First-principles data

RPBE//rev-vdW-DF2 run on an adlayer of NH3 on Mo(321), 1.11 nm² cell (remark: at best metastable in rev-vdW-DF2) finished: average E_ads at 9.0 adsorbates/nm², negative for exothermic adsorption = -0.10 eV
HISS run on monoclinic HfO2 (P21/c), vacancy of O, on the O site with 4 Hf neighbours at a mean 2.20 Å, net spin 1 μB at charge -1 and 2 μB at charge -2 (remark: the spin is unsure; this method missed its lab check) finished: transition level ε(1-/2-) measured from the VBM = 6.43 eV, transition level ε(1-/2-) measured down from the CBM = 0.15 eV
r2SCAN+rVV10 run on polar orthorhombic (Pca21) Hf0.5Zr0.5O2 with W on 6.25% of the cation sites and compensating vacancies on 3.12% of the cation sites, stress-free, one quasi-random Zr15Hf14W2O64 cell, uniform polarization reversal with the polar and spacer layers swapping roles (remark: not checked against measurements) finished: total energy change on polarization reversal with the dopant configuration frozen = 9.9 meV per formula unit, Psp (half the switching charge along c) = 56.2 μC cm⁻²
PBEsol ΔSCF on r2SCAN+rVV10 geometries run on hydrogen-passivated Si(100)-2×1 surface with a single H on every dimer atom, Ni atom (in C10H10Ni; bonded to 8 C) of reacted NiCp2 (inserted into a surface Si-Si bond), adsorption density 0.85 nm⁻² (remark: its lab check passed, but had no case like this; its calibration, in a metal, may not carry over; other products may be lower; less sure for a transition metal in a compound) finished: Ni 2p3/2 XPS peak position on a binding-energy scale zeroed at the adsorbate-free surface's vacuum level and calibrated with one measured line = 858.17 eV
transition-state theory on r2SCAN+rVV10 run on amorphous SiO2 of ordinary density, built by bond switching, one CO molecule, at one cell's bottleneck, in a ring of 8 Si and 8 O atoms, centred 2.41 Å from the nearest atom of the undisturbed glass, closest contact C to O 2.49 Å (remark: not checked against measurements; the glass is a bond-switching model; uncertain by an order of magnitude or more; a real film may be far more permeable) finished: log10 P at 25 °C for that cell (dilute-gas permeability P in mol/(m·s·Pa)) = -27.2, log10 P at 200 °C for that cell (dilute-gas permeability P in mol/(m·s·Pa)) = -22.9, log10 P at 400 °C for that cell (dilute-gas permeability P in mol/(m·s·Pa)) = -20.7, log10 P at 900 °C for that cell (dilute-gas permeability P in mol/(m·s·Pa)) = -18.4
HSE06 on r2SCAN geometries run on aluminum nitride (P6_3mc, No. 186), In substituting for Al at a prismatic stacking fault (PSF) on (11-20), displacement vector 1/2[1-101], charge state 0 (remark: not checked against measurements) finished: segregation energy at the site closest to the fault plane (negative = bound) = -0.213 eV
RPBE on r2SCAN geometries run on Si-for-W substitution in amorphous W2N, averaged over sites (remark: not checked against measurements; a learned potential made the glass; some hops end in hardly any well; sites were chosen for an easy hop of the host's atom) finished: energy barrier for hopping into an adjacent W vacancy = 1.24 eV
r2SCAN+rVV10//rev-vdW-DF2 run on CH3I adsorbed on Si-terminated tetragonal MoSi2(112) (remark: the same calculation in rev-vdW-DF2 missed its lab check on binding energies) finished: harmonic Gibbs free energy of adsorption at 10 Pa and 200 °C = 0.50 eV, harmonic Gibbs free energy of adsorption at 10 Pa and 300 °C = 0.72 eV, harmonic Gibbs free energy of adsorption at 10 Pa and 400 °C = 0.92 eV
r2SCAN meta-GGA run on heavily doped β-Ga2O3 (C2/m) in which Si occupies 1.67% of the Ga positions (N_Si = 6.3×10²⁰ cm⁻³), periodic array of neutral dopants, site beside 4 O, at the undoped r2SCAN lattice (remark: not checked against measurements) finished: Δ_SOC(EF − EC) for the undoped host with rigid bands at the same electron concentration n = 0.000 eV
ωB97X-D3(BJ) run on gaseous P(CF3)3⁻, doublet, anion of: tris(trifluoromethyl)phosphine finished: center-to-ligand d_min(P–C) = 1.886 Å, max. central atom-ligand distance d(P-C) = 2.021 Å, smallest C–P–C valence angle = 90 degrees, largest C–P–C bond angle = 146 degrees
r2SCAN ΔSCF run on IGZO (P2/m, No. 10), pair made of tin on the gallium site and a zinc vacancy, Ga and Zn ordered in rows, charge -1, atom: Sn with 5 O at 1.96 to 2.05 Å, part of the defect (remark: such values missed their lab check, which had only other elements) finished: Sn 3d core-level shift with respect to Sn_Ga in the +1 charge state = -0.92 eV, initial-state component of the Sn 3d XPS chemical shift, referenced to tin substituting for gallium in the +1 charge state = -0.94 eV, final-state contribution to the Sn 3d core-level shift relative to Sn on the Ga site in charge state +1 = 0.02 eV
harmonic transition-state theory on rev-vdW-DF2 run on the reaction Ti(NH2)(HI)* → Ti(NH2)* + HI* on N/Ti-terminated TiN(100) (remark: this method missed its lab check on barriers) finished: log10(kf/s⁻¹) at 200 °C = 5.9, log10(kf/s⁻¹) at 300 °C = 7.3, log10(kf/s⁻¹) at 400 °C = 8.3
LAK on r2SCAN geometries run on amorphous In-Ga-Zn oxide (In:Ga:Zn = 2:1:2), O atom (neighbours Ga at 1.96 Å (which has 5 O), Zn at 2.10 Å (5 O), In at 2.13 Å (5 O), Ga at 2.20 Å (4 O); 1.94 Å from the defect) at an O vacancy (charge +1; the missing O was bonded to 1 In and 2 Ga; nearest metals Ga at 1.7 Å, Ga at 1.9 Å, In at 2.6 Å, Ga at 3.1 Å and Zn at 3.4 Å) (remark: a learned potential made the glass; this form is never the stable one in HSE06) finished: site-projected s spin magnetisation (PAW sphere) = 0.005 electrons, on-site p spin magnetisation within the PAW radius = 0.056 electrons
LC-ωPBE-D3(BJ)/SMD//B3LYP-D4 with no outer waters run on aqueous conversion of [Ge(C2H3O2)(OH)3(H2O)] (trigonal bipyramidal, singlet, ligand bound by 1 carboxyl O) to [Ge(C2H4O2)(OH)4] (trigonal bipyramidal, singlet, ligand bound by 1 carboxyl O, protonated at carboxyl O), balanced by liquid water; ligand, in any protonation state: acetate (remark: not checked against measurements) finished: standard free energy change ΔG° at 25 °C = 0.6 kJ mol⁻¹
PBEsol on r2SCAN geometries run on extra Cd atom in organosilicate glass (SiCOH) with CH2 as a quarter of its bridges, energetically preferred site of each cell, arithmetic mean over cells (remark: not checked against measurements; the glass is a bond-switching model) finished: transition level ε(2+/1+) measured from the VBM = 0.84 eV, transition level ε(1+/0) measured from the VBM = 1.09 eV
r2SCAN+rVV10 run on a shorted capacitor of polar (Pca21) Hf0.5Zr0.5O2 (001) between W(110) electrodes, 4 cation planes thick, ordered alloy, bcc W strained to fit the film, abrupt single-domain model, polarization counted from cubic fluorite, at the interface that the polarization points toward (remark: not checked against measurements) finished: interfacial O–W contact density (O in the film, W in the electrode) = 8.8 per nm², minimum d(O–W) across the interface (film O, electrode W) = 2.03 Å, mean interfacial bond length between film O and electrode W = 2.10 Å, interfacial Zr–W contact density (Zr in the film, W in the electrode) = 15.1 per nm², minimum d(Zr–W) across the interface (film Zr, electrode W) = 2.81 Å, mean interfacial bond length between film Zr and electrode W = 3.25 Å